DFT results

According to PBEsol, Cd7HgS8 [P3m1] has a theoretical widest band gap in the vicinity of the Fermi level of 0.660 eV and a theoretical HOMO-LUMO energy gap ΔE_HL of 0.660 eV. According to HSE06, Nb substituting for Hf in a sheet of HfSHBr (1 in 9) has a theoretical widest band gap in the vicinity of the Fermi level of 1.212 eV, a theoretical HOMO-LUMO energy gap ΔE_HL of 1.188 eV, a cell spin magnetic moment of 1 Bohr magnetons and a highest spin magnetic moment among all atomic sites of 0.718 Bohr magnetons. At the HSE06 level, monazite-type CaO₄Se shows a theoretical widest band gap in the vicinity of the Fermi level of 5.675 eV and a theoretical HOMO-LUMO energy gap ΔE_HL of 5.675 eV. According to HSE06, a neutral Cl monovacancy (VCl) (site 1 of 2) in Cl₆In₂KLa [R3] (30-atom cell) has a theoretical widest band gap in the vicinity of the Fermi level of 2.553 eV, a theoretical HOMO-LUMO energy gap ΔE_HL of 1.038 eV, a cell spin magnetic moment of 1 Bohr magnetons and a highest spin magnetic moment among all atomic sites of 0.174 Bohr magnetons.